* reaction Rh(acac)(CO)2* → Rh(CO)2* + acac* on Rh(111) precovered with 23.5 B per nm², 1.57 nm² cell, acac: acetylacetonate: rev-vdW-DF2 (remark: the layer has a lower arrangement that the search missed; the saddle has no imaginary mode on a rigid slab; the surface itself rearranges; the search may have missed a lower arrangement of the layer) Rh-O distance in the transition state (breaking bond) 2.29 Å, net Bader charge on the adsorbate in the transition state -2.73 e, zero-point correction to the forward barrier -0.03 eV
* the 180° domain wall on (100) in polar orthorhombic (Pca21) ZrO2, with the tetragonal pattern reversed and the polar layers in register, strained across the polar axis by 0% along a and +1.5% along b: LDA on r2SCAN+rVV10 geometries (remark: not checked against measurements) wall energy 252.1 mJ/m², barrier for the whole wall to move one step (with oxygen crossing the cation plane) 26.6 mJ/m²
* 0.25 ML O(fcc)/Ir(111)-(2×2), Ru atom (bonded to H and 10 C) of intact adsorbed Ru(EtCp)2, adsorbed at an areal density of 0.98/nm²: r2SCAN ΔSCF on r2SCAN+rVV10 geometries (remark: not checked against measurements; partly dissociated, with a bond stretched by over 18%; less sure for a transition metal in a compound) core-level Ru 3d5/2 binding-energy shift (relative to Ru bonded to 10 C in gaseous Ru(EtCp)2, after adding the adsorbate-free surface's work function) 0.92 eV, initial-state part of the Ru 3d5/2 shift (relative to Ru bonded to 10 C in gaseous Ru(EtCp)2, after adding the adsorbate-free surface's work function) 2.75 eV, final-state (screening) part of the Ru 3d5/2 shift (relative to Ru bonded to 10 C in gaseous Ru(EtCp)2, after adding the adsorbate-free surface's work function) -1.83 eV
* α-quartz SiO2 (P3_221, trigonal), C–F complex (C_Si–F_O), charge 0, spin 1/2, about C1 symmetry, nucleus: C with 3 O at 1.34 to 1.37 Å, part of the defect and with the most spin: r2SCAN on HSE06 geometries (remark: in a test radical the isotropic part was over 25% off the all-electron value) isotropic ¹³C hyperfine coupling a 513 MHz, axial ¹³C hyperfine coupling b (A∥ = a + 2b) 72.8 MHz
* uncovered (111) face of copper, Cl atom (bonded to Hf, and to Cu of the surface) of intact adsorbed HfCp2Cl2, adsorbed at an areal density of 1.14/nm²: PBEsol ΔSCF on r2SCAN+rVV10 geometries (remark: its lab check passed, but had no case like this) core-level Cl 2p3/2 binding energy (from the Fermi level, calibrated to one measured line) 198.87 eV
* a-In–Ga–Zn–O with cation ratio In:Ga:Zn = 2:1:3, O atom (neighbours Zn at 1.91 Å (which has 5 O), Zn at 2.01 Å (4 O), Zn at 2.04 Å (5 O), Zn at 2.09 Å (4 O); 2.38 Å from the defect) at interstitial H (charge 0; as H on metal; nearest metals Zn at 1.8 Å, Zn at 1.9 Å, Zn at 2.6 Å, Ga at 2.6 Å and Zn at 3.0 Å): DFT-r2SCAN (remark: a learned potential made the glass; the structure isn't a minimum in HSE06; this form is never the stable one in HSE06) net s spin on the atom (in its PAW sphere) 0.007 electrons, net p spin on the atom (in its PAW sphere) 0.093 electrons
* aqueous conversion of [Cu(C5H7O2)(OH)]⁻ (T-shaped, singlet, ligand bound by 2 carbonyl O) to [Cu(C5H7O2)(OH)]⁻ (linear, singlet, ligand bound by 1 C), ligand, in any protonation state: acetylacetonate: ωB97M-V/SMD//B3LYP-D4 with no outer waters (remark: not checked against measurements) standard Gibbs energy change at 25 °C 0.7 kJ/mol
* ZrCl4 on amorphous HfO2 (6.7 F per nm²), molecularly adsorbed at 0.84 per nm²: r2SCAN+rVV10 (remark: one small patch, and a learned potential made the glass; the surface is metastable, as it has a lower form; a bond of the surface opens) deformation energy of the surface 2.06 eV, deformation energy of the adsorbate 1.08 eV, interaction energy of the deformed adsorbate and surface -5.42 eV, nonlocal dispersion term of the adsorption energy -0.58 eV, zero-point energy change on adsorption 0.03 eV, highest harmonic wavenumber of the adsorbate 484 cm-1
* the reaction Co(tmeda)* → Co(CH3N(CH3)CH2CHN(CH3)CH3)* + H* on Si-terminated CoSi2(111), tmeda: tetramethylethylenediamine: rev-vdW-DF2 (remark: the barrier may be too low, as DFT didn't follow the whole path) C-H distance in the transition state (breaking bond) 1.43 Å, magnitude of the transition state's imaginary frequency (rigid slab) 765 cm-1, net Bader charge on the adsorbate in the transition state 0.21 e, zero-point correction to the forward barrier -0.16 eV
* amorphous In-Ga-Zn oxide (In:Ga:Zn = 2:2:1), Zn atom (neighbours O at 1.94, 2.01, 2.06 and 2.13 Å; H at 1.91 Å; nearest metal Zn at 2.99 Å; 1.91 Å from the defect) at interstitial H (charge -1; as H on metal; nearest metals Zn at 1.9 Å, In at 1.9 Å, In at 2.1 Å, In at 3.2 Å and In at 3.3 Å): DFT-r2SCAN (remark: not checked against measurements; a learned potential made the glass; usually not the lowest form at this charge; without the cell's charged background, about 0.2 eV higher per unit of positive charge; with the core hole its sign may differ) initial-state Zn 1s binding-energy shift (relative to its element's mean in the defect-free film) -0.18 eV, initial-state Zn 1s binding-energy shift (relative to the same atom without the defect) 0.22 eV
* bare NiAl(110) surface, S atom (bonded to 2 O, and to Ni of the surface) of intact adsorbed SO2, adsorbed at an areal density of 1.08/nm²: r2SCAN on r2SCAN+rVV10 geometries Bader charge of S (ground state) 1.25 e, Bader charge of S (with the core hole, counting its charge) 0.81 e, adsorbate's gain of Bader electrons with the core hole (which overstates the charge transfer) 0.80
* zinc blende GeSi (F-43m, cubic), substitutional Co impurity at the Si site: DD-RSH-CAM (remark: may be too deep; unreliable, as a larger cell changes the relaxation energy greatly; this method missed its lab check on levels) mean phonon energy (electron capture at charge 0) 32 meV
* SiH3SiH2/Mo(111) adsorption system: rev-vdW-DF2 (remark: some starts fell apart, so it may be short-lived) shortest bond from adsorbate Si to surface Mo 2.50 Å, shortest bond from adsorbate H to surface Mo 1.94 Å, longest Si-H bond length within the adsorbate 1.65 Å, Si-Si bond length within the adsorbate 2.43 Å
* gas-phase dissociative electron attachment e⁻ + SiMeI3 → SiMeI2 + I⁻: ωB97M-V//ωB97X-D3(BJ) (remark: not checked against measurements) thermochemical threshold energy at 0 K 0.11 eV
* clean (111) facet of Pt, MoO2Cl2 adsorbed on a full inhibitor layer of trimethoxy(propyl)silane (bound by Si(nPr)(OMe)3 → SiC6H15O3* + ½ H2; 1.8 per nm²), less one molecule per cell,, surface cell area 1.67 nm²: r2SCAN+rVV10 (remark: not checked against measurements) molecular adsorption energy (negative if bound) -2.02 eV
* gas-phase dissociation SiF2(NEt2) → SiF(NEt2) + F: B2GP-PLYP-D3(BJ)//ωB97X-D3(BJ) (remark: not checked against measurements) bond dissociation energy at 0 K 4.50 eV
* one Al atom on free-standing monolayer 1H-TaS2 with one Ta vacancy, at the transition state for passing through: rev-vdW-DF2 distance from the sheet's mid-plane 0.13 Å, Bader charge of Al 2.19 e, Hirshfeld moment of Al 0.00 μB, net spin moment 0 μB, shortest Al-S distance 2.38 Å, deformation energy of the sheet 0.75 eV
* the aqueous conversion of [HfF(OH)(H2O)5]²⁺ (distorted pentagonal bipyramidal, singlet) to [HfF(OH)(H2O)6]²⁺ (dodecahedral, singlet), balanced by liquid water: r2SCAN-D4/SMD//B3LYP-D4 with no outer waters (remark: not checked against measurements) standard Gibbs energy change at 25 °C 4.0 kJ/mol
* unimolecular decomposition of GeFI3(g) to GeFI2(g) and I(g): CCSD(T)//ωB97X-D3(BJ) (remark: not checked against measurements) bond dissociation energy at 0 K 2.40 eV
* amorphous indium gallium oxide with an atomic In:Ga ratio of 2:1, In atom (bonded to 6 O; to 7 O without the defect; 2.39 Å from the defect) at an O vacancy (charge +2; the missing O was bonded to 3 In and 1 Ga; nearest metals In at 2.1 Å, Ga at 2.1 Å, In at 2.4 Å, In at 2.7 Å and Ga at 3.1 Å): DFT-r2SCAN (remark: such values missed their lab check, which had only other elements; a learned potential made the glass) quadrupole coupling C_Q of ¹¹⁵In -208 MHz, field-gradient asymmetry η 0.35
* D022 HfGa3 (I4/mmm, tetragonal), (110) single crystal, transport along [1-11], fully diffuse surface scattering (p = 0): r2SCAN + a Boltzmann size-effect model (remark: not checked against measurements; its bulk resistivity comes from a calculation that missed its lab check) thin-film resistivity at 295 K (5 nm thick) 23.1 μΩ cm, thin-film resistivity at 295 K (10 nm thick) 17.8 μΩ cm, thin-film resistivity at 295 K (20 nm thick) 14.9 μΩ cm
* Si4O5N2 (amorphous), reaction Si-N + H2O → Si-OH + H-N of one molecule with one Si-N bond, at one 1.76 Å bond picked as typical, with the attacked Si bonded to 3 O and 1 N, and the leaving N to 3 Si at angles of 111° and 119° to the bond, before the molecule comes: r2SCAN+rVV10 (remark: a learned potential made the glass) Bader charge of the attacked Si 3.22 e, Bader charge of the leaving N -2.31 e
* β-Si3N4, C–O complex (C_N–O_N), charge 0, N position with CN 3 and d(N–Si) = 1.73–1.74 Å, plus N position with CN 3 and d(N–Si) = 1.73 Å: DFT-r2SCAN Bader charge of N (mean over 3 atoms 3.6 Å from the defect's centre) -2.31 e, Bader charge of N (one atom 3.7 Å from the defect's centre) -2.31 e, Bader charge of N (mean over 2 atoms 4.0 Å from the defect's centre) -2.31 e, Bader charge of N (one atom 4.1 Å from the defect's centre) -2.32 e
* amorphous InGaZnO4 of low density (5.24 g/cm³), O atom (neighbours Ga at 1.89 Å (which has 4 O), Ga at 1.96 Å (4 O), Ga at 2.01 Å (4 O); 1.77 Å from the defect) at an O vacancy (charge +2; the missing O was bonded to 2 Ga and 1 Zn; nearest metals Ga at 1.8 Å, Ga at 2.0 Å, Zn at 2.3 Å, Zn at 3.0 Å and Zn at 3.7 Å), 1 eV broadening, energy scale calibrated to ZnO's measured peak: r2SCAN with half a core hole (remark: not checked against measurements; a learned potential made the glass; includes a lasting rearrangement of the glass) peak cross-section of the O K-edge absorption (the only peak) 1.59 Mb
* the gas-phase ligand exchange Cu(Me-amd) + AlH3 → CuH + AlH2(Me-amd), Me-amd: N,N'-dimethylacetamidinate: transition-state theory with Eckart tunneling on ωB97M-V//ωB97X-D3(BJ) (remark: not checked against measurements; in ωB97M-V at 300 °C it's limited by collisions, so only an upper bound; overstated, as the saddle lies below the reactants; the pair may be trapped as a complex) log10 of the reaction probability per collision (100 °C, high-pressure limit) 0.0, log10 of the reaction probability per collision (200 °C, high-pressure limit) 0.0, log10 of the reaction probability per collision (300 °C, high-pressure limit) 0.0, log10 of the reaction probability per collision (400 °C, high-pressure limit) 0.0
* near-interfacial oxygen vacancy in the Al2O3/GaN(0001) system, interface 2, GaN (000-1) (N face)/amorphous Al2O3, d = 2.9 Å into the Al2O3, site bonded to 3 Al atoms, Fermi level at the VBM of GaN, against O2 molecules: DFT-r2SCAN (remark: one site in one model; includes a wider rearrangement of the stack; a lower structure may be missing; not checked against measurements) formation energy (charge +2) 3.87 eV
* AlAs (F-43m, cubic), shear displacement of 1/6[11-2] across the (111) slip plane, twinning GSFE path, glide set, starting from a crystal with an intrinsic stacking fault on the adjacent plane: DFT-r2SCAN (remark: not checked against measurements) unstable stacking fault energy (relaxed only along the normal, relative to the perfect crystal) 1357 mJ/m², fraction of the slip at the energy's maximum (relaxed only along the normal) 0.5, greatest restoring stress (relaxed only along the normal) 18.77 GPa, fault energy after the whole slip (relaxed only along the normal, relative to the perfect crystal) 23.8 mJ/m²
* a-In–Ga–Zn–O with cation ratio In:Ga:Zn = 1:1:2, In atom (bonded to 6 O at 2.05 to 2.48 Å), defect-free, melt-quenched sample 5: HSE06 on r2SCAN geometries (remark: such values missed their lab check, which had only other elements; a learned potential made the glass) quadrupole coupling C_Q of ¹¹⁵In 86 MHz
* gas-phase reaction Ti(SiH3)(NMe2)3 → Ti(SiH3)(NMe2)2 + NMe2: a collision-limit estimate on ωB97M-V//PBE0-D3(BJ) (remark: not checked against measurements; unsure, as CCSD(T) disagrees) log10 of an upper bound on the high-pressure rate constant in s⁻¹ (200 °C) -16.1, log10 of an upper bound on the high-pressure rate constant in s⁻¹ (300 °C) -9.7, log10 of an upper bound on the high-pressure rate constant in s⁻¹ (400 °C) -5.1
* dissociative ionization of gaseous HOCH2CH2OH by electron impact to give CH2CH2OH + OH⁺ + 2 e⁻, parent molecule: ethylene glycol: PBE0-D3(BJ)//ωB97X-D3(BJ) thermochemical threshold energy at 0 K 16.88 eV
* the reaction BF3* → BF2* + F* on Ru(0001): harmonic transition-state theory on RPBE//rev-vdW-DF2 (remark: the reactant is unbound in this method, so this means little) log10 of the forward rate constant in s⁻¹ (200 °C) 0.6, log10 of the forward rate constant in s⁻¹ (300 °C) 2.5, log10 of the forward rate constant in s⁻¹ (400 °C) 3.8
* Al (Fm-3m, cubic), substitutional Mn-Mn pair on Al sites, 108-site supercell, 3.96 Å apart, on lattice sites 3.99 Å apart, sharing 4 host neighbours, parallel moments: RPBE on rescaled r2SCAN geometries (remark: the same calculation in r2SCAN missed its lab check on indium's pairs in Cu and Ag; takes r2SCAN's k-mesh correction, which is too large for this functional; may not be converged with the k-mesh) binding energy (positive if they attract) 0.035 eV